Simulation summary

amorphous 81.8Ta2O5·18.2TiO2 by r2SCAN+rVV10 (remark: a learned potential made the glass; this method failed its lab check; its conductivities tend to be low) → kAF (T = 600 K) 0.796 W m-1 K-1